{"compound": "GaN (0001) growth surface, 2×2, with N adatoms and H surface coverage", "system": "reaction SiH4(g) + H* → SiH3* + H2(g) (exchange with a surface group; the molecule's Si atom gives one of its own H atoms to the leaving group, and takes the surface's) at a surface N adatom, surface supercell of 1.05 nm²", "method": "r2SCAN+rVV10", "Si-N bond length of the newly formed bond in the product [angstrom]": 1.73, "Si-H bond length of the newly formed bond in the product [angstrom]": 1.49}
{"compound": "a-Si3N4 with an areal density of 4.3 per nm² for NH2 and 4.3 per nm² for NH", "system": "reaction N-H* + SiH2(NEt2)2 → N-SiH(NEt2)2* + H2 (SiH2(NEt2)2 = bis(diethylamino)silane), supercell area of 2.33 nm²", "method": "r2SCAN+rVV10", "remark": "its edge-sharing tetrahedra may be unusually reactive; one patch of a glass that a learned potential made; the slab has a lower form", "length of the new Si-N bond in the product [angstrom]": 1.72}
{"compound": "methylated amorphous SiO2 with 2.8 Si-CH3/nm² and 1.4 OH/nm² (model of SiOCH)", "system": "reaction OH* + toluidine → C7H8N* + H2O (toluidine = p-toluidine), supercell area of 1.45 nm²", "method": "r2SCAN+rVV10", "remark": "one patch of a glass that a learned potential made; the slab may have a lower form", "length of the new Si-N bond in the product [angstrom]": 1.70}
{"compound": "AlN(10-10) with full NH2 coverage of the surface Al sites and full H coverage of the surface N sites (one per site)", "system": "reaction N-H* + SiMe3(NMe2) → N-SiMe3* + HNMe2 (first ligand exchange), surface supercell of 0.93 nm²", "method": "r2SCAN+rVV10", "Si-N bond length of the newly formed bond in the product [angstrom]": 1.73}
{"compound": "2×1-reconstructed Si(100) with each dimer atom terminated by one H", "system": "reaction Si-H* + Hf(NEtMe)4 → Si-NEtMe* + HfH(NEtMe)3 (ligand's swap with surface hydrogen), surface supercell of 1.18 nm²", "method": "r2SCAN+rVV10", "Si-N bond length of the newly formed bond in the product [angstrom]": 1.73}
{"compound": "a-Si2N2O surface with 1.7 NH2 nm⁻², 3.4 OH nm⁻² and 3.4 NH nm⁻²", "system": "reaction N-H* + SiMe3(NMe2) → N-SiMe3* + HNMe2 (SiMe3(NMe2) = (dimethylamino)trimethylsilane), supercell area of 1.18 nm²", "method": "r2SCAN+rVV10", "remark": "its edge-sharing tetrahedra may be unusually reactive; one patch of a glass that a learned potential made; the slab has a lower form", "length of the new Si-N bond in the product [angstrom]": 1.77}
{"compound": "Si0.5Ge0.5(100)(2×1) at 1 ML H coverage (one H on each dimer atom)", "system": "reaction Si-H* + SiMe3(NMe2) → Si-NMe2* + SiHMe3 (SiMe3(NMe2) = (dimethylamino)trimethylsilane), supercell area of 1.22 nm²", "method": "r2SCAN+rVV10", "remark": "one random arrangement of the alloy", "length of the new Si-N bond in the product [angstrom]": 1.73}